DFT results

## c-BN, complex of Mg substituting for B and C substituting for B (Mg_B–C_B), charge -1, spin 1/2, about C1 symmetry, nucleus: B with 4 N at 1.50 to 1.58 Å, 2.36 Å from the atom with the most spin
DD-PBE0 on HSE06 geometries results
remark: this charge is never the stable one
isotropic ¹¹B hyperfine coupling constant: 26.5 MHz
b(¹¹B) (A∥ = a + 2b): 2.07 MHz
nuclear quadrupole coupling constant of ¹¹B: -0.42 MHz
Voronoi atomic spin population ρ: 0.022 electrons